a-InGaZnO4, Zn atom (bonded to 4 O; 2.44 Å from the defect) at interstitial H (charge -1; as a hydroxyl; nearest metals Zn at 2.4 Å, Ga at 2.5 Å, Ga at 2.7 Å, Zn at 2.9 Å and Zn at 2.9 Å) | r²SCAN (remark: not checked against measurements; a learned potential made the glass; it may ionize in a larger cell; metals trap two of the electrons, and in HSE06 such forms are almost never as stable as charge +1; without the cell's charged background, about 0.2 eV higher per unit of positive charge; with the core hole its sign may differ) | Zn 1s binding energy shift in the initial-state approximation, relative to the Zn mean in the pristine film 0.31 eV | initial-state contribution to the Zn 1s binding energy shift, referenced to the same atom with no defect present -0.13 eV
reaction Ni(CH2CHCH2)(Cp)* → Ni(CH2CHCH2)* + (Cp)* on Ni-terminated δ-Ni2Si(100) (axes b < a < c) | rev-vdW-DF2 (remark: this method missed its lab check; the saddle has no imaginary mode on a rigid slab) | forward activation barrier from the adsorbed reactant 0.27 eV | saddle-point energy with respect to the gaseous reactant -2.98 eV